Simulation summary

PBE0-D3(BJ) on r2SCAN+rVV10 geometries run on non-crystalline Al3O3N, reaction Al-N + NH3 → Al-NH2 + H-N of one molecule with one Al-N bond, at one 1.88 Å bond picked for a low transition state and for a low product, with the attacked Al bonded to 4 O and 1 N, and the leaving N to 4 Al at angles of 89°, 109° and 110° to the bond (remark: the same calculation in r2SCAN+rVV10 missed its lab check on reaction energies; a learned potential made the glass; other bonds change too; the search is unsure in glasses with a metal; the attacked bond doesn't fully break) finished: reaction energy relative to the gas-phase molecule and the pristine glass (negative = exothermic) = -1.08 eV
r2SCAN run on amorphous InGaZnO4, O atom (bonded to 4 Zn; 3.19 Å from the defect) at an O vacancy with one H 3.5 Å away (charge -1; as H on metal; the missing O was bonded to 3 In and 1 Zn; the metals nearest to the vacant site are Zn at 1.5 Å, Zn at 1.7 Å, Zn at 1.8 Å, Zn at 2.4 Å and Zn at 3.2 Å) (remark: not checked against measurements; a learned potential made the glass; metals trap two of the electrons, and in HSE06 such forms are almost never as stable as charge +1; includes a lasting rearrangement of the glass; without the cell's charged background, about 0.2 eV higher per unit of positive charge; with the core hole its sign may differ) finished: initial-state oxygen 1s core-electron binding energy minus its mean value in the film without defects = 0.23 eV, O 1s binding energy shift without final-state effects, relative to the same atom in the absence of the defect = 0.09 eV
r2SCAN run on amorphous In-Ga-Zn oxide (In:Ga:Zn = 2:1:3), Zn atom (bonded to 4 O; to 5 O without the defect; 2.52 Å from the defect) at an O vacancy (charge 0; the missing O was bonded to 2 In, 1 Ga and 1 Zn; nearest metals In at 2.3 Å, In at 2.4 Å, Zn at 2.5 Å, Ga at 3.0 Å and Zn at 3.2 Å) (remark: not checked against measurements; a learned potential made the glass; with the core hole its sign may differ) finished: initial-state zinc 1s core-electron binding energy minus its mean value in the film without defects = -0.02 eV, Zn 1s binding energy shift without final-state effects, relative to the same atom in the absence of the defect = -0.16 eV
r2SCAN run on H_i in a-In-Ga-Sn-O (In:Ga:Sn = 4:1:1), 155-atom cell, configuration 5, Fermi energy at the conduction band edge, ½H2 reference (remark: a learned potential made the glass; not checked against measurements; the trap may ionise in a larger cell; includes a lasting rearrangement of the glass) finished: most-stable-site formation energy (charge -1, OH plus two adjacent trapped electrons) = 0.78 eV
DD-r2SCAN run on 4H-SiC in P63mc, N on C's site next to interstitial N, in its lowest form at each charge (remark: the pair may not be bound; not checked against measurements) finished: P_min (q = +2, EF at VBM), lowest principal value of the elastic dipole tensor Pij (P > 0 for expansion) = 2.3 eV, second-largest principal value of the elastic dipole tensor Pij at q = +2 with the Fermi level at the valence band edge (positive sign for expansion) = 6.9 eV, elastic dipole tensor, max. principal value (q = +2, EF at VBM, > 0 for expansion) = 23.8 eV
r2SCAN-D4//ωB97X-D3(BJ) run on gas-phase dissociative ionization e⁻ + Cr(C2Me2)(CO)4 → Cr(C2Me2)(CO)3 + CO⁺ + 2 e⁻, C2Me2: 2-butyne (remark: not checked against measurements; a ground state's spin is unsure) finished: thermochemical reaction threshold ΔE(0 K) = 15.82 eV
r2SCAN+rVV10 on rescaled r2SCAN geometries run on MoN in Pnma, bromine interstitial defect, alternative low-energy site, Br kicks out a host N atom and occupies its site, coordinated by 6 Mo and 9 N, 0.12 Å from the nearest ideal N position, with host N displaced off-lattice (remark: not checked against measurements; the small cell strains the interstitial, raising its energy) finished: energy relative to the most stable r2SCAN site (Br with 6 Mo and 8 N neighbors, host N displaced off the lattice sites) excluding zero-point energy = 0.19 eV
r2SCAN on HSE06 geometries run on monoclinic HfO2 in P21/c, Sc on Hf's site next to W on Hf's site, charge 0, spin 1/2, about C1 symmetry, nucleus: O with 1 W at 1.98 Å, 1 Hf at 2.06 Å and 1 Sc at 2.09 Å, 1.98 Å from the atom with the most spin (remark: in a test radical the isotropic part was over 25% off the all-electron value) finished: ¹⁷O hyperfine coupling (Axx + Ayy + Azz)/3 = -2.21 MHz, ¹⁷O dipolar hyperfine coupling T (A∥ = a_iso + 2T) = -4.37 MHz
r2SCAN run on Ru in P63/mmc, cleavage fracture on a (0001) plane decorated with Pb_Ru substitutional defects, lead sheet concentration 3.95/nm², equivalent to 1 in every 4 primitive planar cells, neutral supercell, split at an interlayer distance of 2.13 Å (remark: r2SCAN probably overstates the clean faces' magnetism) finished: unrelaxed E_sep (opening δ = 2.2 Å) = 3.924 J m⁻², ideal work of separation (rigid, fully separated) = 4.286 J m⁻²
r2SCAN run on zircon (O4SiZr), phosphorus interstitial defect (remark: the guest may have taken a host atom's site) finished: P–O nearest-neighbour bond length for charge +5 = 1.49 Å
LC-ωPBE-D3(BJ)/SMD//B3LYP-D4 run on water-induced rupture of the Ge–Ge bond in the model germanium cluster Ge(OH)3-GeH3 with the aid of NH3 in aqueous medium, extra explicit waters: 3, etchant: 1 M, mechanism: associative (remark: this method missed its lab check) finished: ΔG of the reactant complex vs. separated reactants (25 °C) = 22.8 kJ/mol, Gibbs free energy of the first transition state (Ge-O bond formation and H transfer) relative to the separated reactants at 25 °C = 47.6 kJ/mol, ΔG of the first intermediate (adduct) vs. separated reactants at 25 °C = 40.7 kJ/mol, ΔG‡ of TS2 (Ge–Ge scission, 25 °C) measured from the separated reactants = 115.3 kJ/mol, ΔG(separated reactants → Int2) at 25 °C, with the bond cleaved and a new substituent on the central atom = 111.4 kJ/mol, Gibbs free energy of TS3 (H transfer) relative to the separated reactants at 25 °C = 116.7 kJ/mol
r2SCAN+rVV10 run on α-Al2O3(0001) (hydroxylated, bridging OH: 15.3 nm⁻²), band of the bend of CH bonded to two C (the 5th highest in wavenumber of 9 such; 2 modes per cell) at the reacting site after the step O-H* + SiPh(OMe)3 → O-SiPh(OMe)2* + MeOH, lateral cell size 1.4 nm² (remark: such values missed their lab check in r2SCAN+rVV10; the product may have lower forms) finished: intensity-weighted band center in the harmonic approximation = 1002 cm^-1, vibrational wavenumber in the harmonic approximation with hydrogen exchanged for deuterium = 828 cm^-1